DFT results

At the r2SCAN with spin–orbit coupling level, Pd2PbBi (Cmc21) (r2SCAN structure, axes b < a < c) shows a mean Fermi velocity v_F of 5.77 ×10⁵ m/s.